| crystal | space group | method | calculated absorption onset energy minus bandgap [eV] | energy at which direct absorption first reaches 10 per micrometre [eV] | absorption coefficient at 589 nm from direct transitions [per μm] | ideal PCE at 0.5 μm absorber thickness (direct transitions only) [%] |
|---|---|---|---|---|---|---|
| V2MoSe4S2 | P3m1 | r2SCAN+rVV10 shifted to the HSE06 gap | 0.30 | 1.49 | 21 | 21.9 |